First-principles data

Nb on Hf's site next to interstitial O in monoclinic HfO2 [P21/c] (charge -2, spin 1/2, about C1 symmetry) was studied in DD-PBE0 on HSE06 geometries, where its combined contribution of all hafnium atoms to the net spin magnetisation equals 0.03 electrons, its combined contribution of all niobium atoms to the net spin magnetisation equals 0.78 electrons and its combined contribution of all oxygen atoms to the net spin magnetisation equals 0.19 electrons.